[HSE06 on r2SCAN+rVV10 geometries] a bilayer of WSSe (S-W-Se from the bottom) on WSSe (Se-W-S from the bottom) in AbA BcB stacking, at +2% biaxial strain, sites lettered from the bottom, anions in capitals (remark: not checked against measurements): energy separation of the two uppermost valence bands at the K point = 67 meV, site-averaged interlayer electrostatic potential difference φ_upper − φ_lower = -62.4 mV
[HSE06 on r2SCAN+rVV10 geometries] SeMoS/SMoSe bilayer of Janus MoSSe in the AbA BcB configuration, 4 GPa pressure applied perpendicular to the layers, first letter is the lowest site, anion sites in capitals (remark: not checked against measurements): energy separation of the two uppermost valence bands at the K point = 121 meV, site-averaged interlayer electrostatic potential difference φ_upper − φ_lower = -111.8 mV